clean (0001) surface of β-Si3N4, surface N atom (bonded to 2 Si, and to 2 B of the adsorbate; 0.1 Å below the adsorbate-free surface's top heavy atom) beside reacted B2H6 (split into B2H5 (on N and Si) and H (on Si)), coverage 0.67 × 10¹⁴ cm⁻² by PBEsol ΔSCF on r2SCAN+rVV10 geometries (remark: its lab check passed, but had no case like this; the surface is metastable, as it has a lower form; other products may be lower) => N 1s core-level binding energy (CLBE, from the surface's pre-adsorption vacuum level, aligned to one measured peak) 404.93 eV, binding energy offset of the nitrogen 1s photoemission peak from the substrate's own peak 2.11 eV